We ran DFT-r2SCAN on the (O_S + F_S) complex in 2H-MoS2 (P63/mmc) (2H polytype, at the measured lattice, charge -1) (remark: such values missed their lab check, which had only other elements) and found that its S 2p ΔBE (initial state, defective minus perfect crystal, 2-atom average at 3.6 Å from the defect center) is -0.33 eV, its defect-induced change in the 3d binding energy of one molybdenum atom 3.7 Å from the center of the defect (initial-state model, relative to the perfect crystal) is -0.40 eV, its S 2p ΔBE (initial state, defective minus perfect crystal, 2-atom average at 3.8 Å from the defect center) is -0.54 eV and its Mo 3d ΔBE (initial state, defective minus perfect crystal, 2-atom average at 5.0 Å from the defect center) is -0.42 eV.